{"compound": "Mg4CdZn3O8", "space_group": "P1, triclinic", "system": "neutral magnesium vacancy (site 1 of 4), supercell size: 32 atoms", "method": "HSE06", "computed largest E_g near the Fermi energy [eV]": 1.425, "computed occupied-unoccupied gap [eV]": 0.826, "total spin magnetic moment of the cell [Bohr magnetons]": 2, "maximum spin magnetic moment on a single atom [Bohr magnetons]": 0.442}
{"compound": "MgPd5Ag4", "space_group": "P4/mmm", "system": "(101) surface, 6.2 Å film", "method": "EAM (force field)", "surface formation energy [J/m²]": 1.24}
{"compound": "Bi3AsSe3", "space_group": "P21/m, monoclinic", "method": "r²SCAN", "lattice constant a [Å]": 8.576, "cell length b [Å]": 4.210, "length of lattice vector c [Å]": 12.15, "volumetric mass density [g/cc]": 7.198, "average nearest-neighbor distance [Å]": 2.757, "angle between the a and c axes of the conventional cell [°]": 99.20}
{"compound": "LaTa2Fe3", "space_group": "P4/mmm", "method": "r2SCAN+rVV10", "computed band gap E_g [eV]": 0.00}
{"compound": "TiTcCoSn", "space_group": "F-43m, cubic", "system": "(110)-oriented surface, d_slab = 4.3 Å", "method": "r²SCAN", "remark": "doubtful", "magnetic moment [μB per atom]": 0.31}
{"compound": "A15 Ta3Sn", "system": "nickel-on-tantalum substitution, substituted fraction x = 1/24", "method": "r2SCAN+rVV10", "average DOS within approximately ±0.4 eV of the Fermi level [states/eV per atom]": 0.774}
{"compound": "TaNb6Pd", "space_group": "I4/mmm, tetragonal", "system": "neutral palladium-on-tantalum antisite, 32-atom supercell, referenced to the pure elements", "method": "PBEsol", "E_form [eV]": -0.49}
{"compound": "MgZn5Se4Te2", "space_group": "P31m", "method": "PBEsol", "Debye temperature Θ_D from the average sound velocity [K]": 243.2}
{"compound": "BeCd4Te5", "space_group": "I-4", "system": "Zn substituting for Cd, 1 in 12", "method": "mBEEF", "remark": "doubtful: it includes the strain energy of another functional's geometry", "substitution energy E_sub [eV]": 0.12}
{"compound": "Zr2TiSnS8", "space_group": "P2/m, monoclinic", "system": "arsenic-on-sulfur substitution (site 2 of 4), substituted fraction x = 1/16", "method": "r2SCAN+D3(BJ)", "lattice constant a [Å]": 6.311, "cell length b [Å]": 3.602, "length of lattice vector c [Å]": 11.50, "average distance from the dopant site to its 3 nearest neighbors [Å]": 2.698, "atomic volume change ΔΩ/Ω_0 [%]": -0.933}
{"compound": "TaMo3Se7Cl", "space_group": "P1", "system": "middle pair", "method": "MS0", "remark": "doubtful: it includes the strain energy of another functional's geometry", "pair interaction energy (negative = attractive) [eV]": 0.405}
{"compound": "Sr4BiBr5", "space_group": "C2/m, monoclinic", "system": "(100)-oriented surface, d_slab = 9.2 Å", "method": "r²SCAN", "electron affinity χ [eV]": 1.72}
{"compound": "MgV2O6", "space_group": "C2/c, monoclinic", "system": "(001)-oriented surface, d_slab = 10.8 Å", "method": "r²SCAN", "computed band gap E_g [eV]": 3.08}
{"compound": "YZnNiGe2", "space_group": "I-4m2, tetragonal", "system": "(100)-oriented surface, d_slab = 4.0 Å", "method": "HSE06", "computed band gap E_g [eV]": 0.00}
{"compound": "chalcopyrite CdSnAs2", "method": "r²SCAN", "lattice constant a [Å]": 6.147, "length of lattice vector c [Å]": 12.03, "experiment": "a = 6.094, c = 11.918 Å (chalcopyrite, x-ray diffraction)"}
{"compound": "Zr3O", "system": "film, in (11-20) orientation,, t ≈ 11 Å, outermost Zr atoms replaced with Ti", "method": "r²SCAN", "remark": "doubtful", "E_vac − E_F [eV]": 3.26}
{"compound": "GaAlPSb", "space_group": "P2/m, monoclinic", "system": "neutral phosphorus-on-antimony antisite, supercell size: 32 atoms", "method": "B1WC", "remark": "doubtful", "computed largest E_g near the Fermi energy [eV]": 0.343, "computed occupied-unoccupied gap [eV]": 0.343}
{"compound": "ZrTi2V2N5", "space_group": "R-3m, rhombohedral", "system": "sulfur-on-nitrogen substitution (next to 6 V), substituted fraction x = 1/20", "method": "vdW-DF2", "remark": "doubtful: it includes the strain energy of another functional's geometry", "substitution energy E_sub [eV]": 0.20}
{"compound": "SrNiF4", "space_group": "Cmc21", "method": "HSE06", "remark": "not the ground state", "computed band gap E_g [eV]": 5.69}
{"compound": "ZnSb2", "space_group": "P21/c", "system": "(001) surface, 8.6 Å film", "method": "HSEsol+SOC", "computed direct band gap [eV]": 1.164}
{"compound": "CsNaHgS2", "space_group": "C2/m, monoclinic", "system": "neutral sodium vacancy, 30-atom supercell, referenced to the pure elements", "method": "r2SCAN+rVV10", "E_form [eV]": 3.43}
{"compound": "Nb3Te4", "space_group": "P63/m, hexagonal", "system": "scandium-on-niobium substitution, dopant: Sc, 8.33%", "method": "HSE12", "average DOS within approximately ±0.4 eV of the Fermi level [states/eV per atom]": 0.183}
{"compound": "Hg3Zn4S7", "space_group": "I-4m2, tetragonal", "system": "neutral mercury vacancy (site 1 of 2), supercell size: 28 atoms", "method": "r²SCAN", "remark": "doubtful: the moment doesn't fit the electron count, so bands are partly filled on this k-mesh", "total spin magnetic moment of the cell [Bohr magnetons]": 1.677, "maximum spin magnetic moment on a single atom [Bohr magnetons]": 0.249}
{"compound": "Au2Al", "system": "film, in (110) orientation,, with a thickness of about 8 Å", "method": "HSE06", "average DOS within approximately ±0.2 eV of the Fermi level [states/eV per atom]": 0.299}